Simulation summary

| Compound | Symmetry | Case | Functional | Average volume per atom [A^3/atom] |
|---|---|---|---|---|
| Nb4Ta3 | I4/mmm, no. 139 | - | PET-OMat-S (machine-learned potential) | 18.3 |
| NbHf3C4 | Cmmm, no. 65 | - | DFT-r2SCAN | 12.1 |
| AuAl | P-3m1, no. 164 | 2 + 2 superlattice | DFT-r2SCAN | 16.9 |
| ZnPtCa2 | Amm2, no. 38 | - | PET-OMAD-S (machine-learned potential) | 23.6 |